First-principles data

Q: What does r²SCAN give for La6InGa (space group P-6m2) (at 2 GPa)?
A: The change in volume is -4.476 %.

Task: estimate the r²SCAN result for Ge2Si3C2 (space group R3m) (at 4.5 GPa).
Answer: change in volume -3.557 %

Task: estimate the r2SCAN+D3(BJ) result for C₃₂H₁₆O₆ (space group P2₁/c) (at 1 gigapascals) (remark: doubtful: two programs disagree under rVV10).
Answer: change in volume -6.045 %

Q: What does r²SCAN give for platinum palladium silicide (Pt₂Pd₃Si₄) (space group P3m1) (at 10 gigapascals)?
A: The change in volume is -6.296 %.

Task: estimate the HSE result for Hg₄Mg₃Se₂Te₅ (space group R3m) (at 4 gigapascals).
Answer: change in volume -7.792 %

Task: estimate the r²SCAN result for Sc₃RhCo₂ intermetallic (space group I4/mmm) (at 4.5 gigapascals).
Answer: change in volume -3.628 %

Task: estimate the r²SCAN result for scandium yttrium nitride (Sc₃YN₂) (space group P6₃/mmc) (at 6 gigapascals).
Answer: change in volume -5.539 %

Task: estimate the r2SCAN+rVV10 result for ordered Ge₁.₅Si₁.₅C₂ (space group R3m) (at 4 gigapascals).
Answer: change in volume -4.777 %